DFT results

## (31̄2̄1) rhombohedral PdTe₆O₁₃ surface [R3̄, #148]
r²SCAN+rVV10 results
surface energy σ: 0.52 J m-2

## BaPdSc2O6 [P312]
r2SCAN meta-GGA results
density: 4.53 g/cm^3
cohesive energy: 5.75 eV/atom

## SrC2 [R-3m]
HSE06 hybrid DFT results
theoretical direct band gap: 3.58 eV

## LiBiO3 [R-3]
r2SCAN meta-GGA results
compression modulus: 68 GPa

## monoclinic NiCuAuSe [Pm, #6]
r²SCAN+rVV10 results
net spin moment: 0.00 μB per atom

## orthorhombic MgBeS₂ [Pnma, #62]
r²SCAN+rVV10 results
net spin moment: 0.00 μB per atom

## orthorhombic V₉InSn₂ [Cmcm, #63]
r2SCAN meta-GGA results
largest atom-resolved magnetic moment: 1.04 μB
saturation magnetization: 0.00 T
abs((N_↑ − N_↓)/(N_↑ + N_↓)) at EF: 0.00 %
energetic preference for ferromagnetism over the lowest-lying alternative ordering: -110 meV per magnetic atom

## monoclinic MnFeGe₂ [P2₁, #4]
r2SCAN meta-GGA results
largest atom-resolved magnetic moment: 2.97 μB
saturation magnetization: 1.01 T
abs((N_↑ − N_↓)/(N_↑ + N_↓)) at EF: 3 %
energetic preference for ferromagnetism over the lowest-lying alternative ordering: 9 meV per magnetic atom

## tetragonal SiO₂ [I4̄2d, #122]
derived from diffusion Monte Carlo on cohesion (with LDA's fixed nodes) and from the RPA on formation and cohesion (on r²SCAN's orbitals) results
cohesive-energy deficit in the random-phase approximation (RPA): 0.34 eV/atom

## tetragonal Ti₃Co₅B₂ [P4/mbm, #127]
r2SCAN meta-GGA results
net spin moment: 0.00 μB per atom

## Mn3Ir4Ga [P-6m2]
r2SCAN meta-GGA results
largest atom-resolved magnetic moment: 3.67 μB
saturation magnetization: 0.00 T
abs((N_↑ − N_↓)/(N_↑ + N_↓)) at EF: 0.00 %
energetic preference for ferromagnetism over the lowest-lying alternative ordering: -305 meV per magnetic atom

## rhombohedral NaSr₆Ni₃O₁₂ [R32, #155]
r²SCAN+U results
largest atom-resolved magnetic moment: 1.52 μB
saturation magnetization: 0.04 T
abs((N_↑ − N_↓)/(N_↑ + N_↓)) at EF: 99 %
energetic preference for ferromagnetism over the lowest-lying alternative ordering: 9 meV per magnetic atom

## triclinic Fe₁₁V₈O₃₀ [P1̄, #2]
r²SCAN+U results
energy relative to the most stable decomposition products: 37 meV/atom

## PdNbO4 [P21/c]
r2SCAN meta-GGA results
formation energy from the elements: -1.85 eV/atom

## tetragonal ThNI [P4/nmm, #129]
vdW-DF-cx results
formation energy from the elements: -1.86 eV/atom

## tetragonal CoPd₅ [P4/mmm, #123]
r2SCAN meta-GGA results
largest atom-resolved magnetic moment: 2.29 μB
saturation magnetization: 0.49 T
abs((N_↑ − N_↓)/(N_↑ + N_↓)) at EF: 66 %
energetic preference for ferromagnetism over the lowest-lying alternative ordering: 17 meV per magnetic atom

## (001) orthorhombic MoMn surface [Cmme, #67]
r2SCAN meta-GGA results
vacuum work function: 4.52 eV

## (211) cubic TaMnCo₂ surface [Fm3̄m, #225]
r2SCAN meta-GGA results
vacuum work function: 4.09 eV

## monoclinic ZrNbSi₂ [P2₁/c, #14], NM calculation
r2SCAN meta-GGA results
theoretical VBM–CBM gap: 0.00 eV

## tetragonal AlNb₂O₆ [P4₂/mnm, #136]
DFT (PBEsol) results
compression modulus: 240 GPa

## tetragonal ThCo₂Si₂ [I4/mmm, #139]
DFT (PBEsol) results
rigidity modulus: 83 GPa
Young's modulus: 213 GPa

## CoNi2Ge2 [Pbcm]
r2SCAN meta-GGA results
largest atom-resolved magnetic moment: 1.07 μB
saturation magnetization: 0.00 T
abs((N_↑ − N_↓)/(N_↑ + N_↓)) at EF: 0.00 %
energetic preference for ferromagnetism over the lowest-lying alternative ordering: -42.4 meV per magnetic atom

## ZrCoPd2 [Pm]
r2SCAN meta-GGA results
remark: the magnetic order is undecided
abs((N_↑ − N_↓)/(N_↑ + N_↓)) at EF: 24 %

## orthorhombic ZrTa₂B₄ [Immm, #71], NM calculation
r2SCAN meta-GGA results
formation energy from the elements: -0.93 eV/atom

## tetragonal Ba₂OsC₂ [I4/mmm, #139]
r2SCAN meta-GGA results
cell volume per atom: 25.2 Å3/atom

## InTe2 [P63/mmc]
r²SCAN+rVV10 results
cell volume per atom: 30.3 Å3/atom

## triclinic GaGeCO₆ [P1, #1]
r²SCAN+rVV10 results
largest atom-resolved magnetic moment: 0.57 μB
saturation magnetization: 0.00 T
energetic preference for ferromagnetism over the lowest-lying alternative ordering: -21 meV per magnetic atom

## monoclinic Sr₂MoO₅ [P2₁/c, #14]
r2SCAN meta-GGA results
density: 5.28 g/cm^3
energy relative to the most stable decomposition products: 3 meV/atom
cohesive energy: 5.76 eV/atom

## cubic BeAlB [F4̄3m, #216]
HSE06 hybrid DFT results
theoretical VBM–CBM gap: 0.24 eV

## triclinic Ge₃MoO₆ [P1̄, #2]
r²SCAN+U results
density: 5.33 g/cm^3
energy relative to the most stable decomposition products: 76 meV/atom

## CrB-type VB [Cmcm]
r2SCAN meta-GGA results
net spin moment: 0.00 μB per atom

## cubic Sb₂O₃
HSE06 hybrid DFT results
theoretical direct band gap: 4.35 eV
lab value: Sb2O3 (orthorhombic, Pccn): optical gap = 3.3 eV